O$_3$TiV [#161], 300 K by r2SCAN+U → median heat-carrier MFP 36 nm, median velocity of the phonons responsible for heat conduction 4.0 km s⁻¹, median τ$_{ph}$ (heat carriers) 7.6 ps
Br$_4$OW [#79], 600 K by r2SCAN+rVV10 → median heat-carrier MFP 4.6 nm, median velocity of the phonons responsible for heat conduction 2.9 km s⁻¹, median τ$_{ph}$ (heat carriers) 2.0 ps